binary-encounter-Bethe (BEB) theory on G0W0 levels//ωB97X-D3(BJ) predicts that gaseous CaI2 (name: calcium diiodide) (remark: not checked against measurements) has an incident electron energy at maximum ionization cross section of 48 eV.
binary-encounter-Bethe (BEB) theory on G0W0 levels//ωB97X-D3(BJ) gives gaseous TeF (name: tellurium monofluoride) (remark: not checked against measurements) an incident electron energy at maximum ionization cross section of 67 eV.
binary-encounter-Bethe (BEB) theory on G0W0 levels//ωB97X-D3(BJ) gives gaseous Ge(OH)(OtBu) (name: (tert-butoxo)(hydroxo)germanium) (remark: not checked against measurements) an incident electron energy at maximum ionization cross section of 76 eV.
binary-encounter-Bethe (BEB) theory on G0W0 levels//ωB97X-D3(BJ) predicts that gaseous GeMe3(OH) (name: hydroxytrimethylgermane) (remark: not checked against measurements) has an incident electron energy at maximum ionization cross section of 73 eV.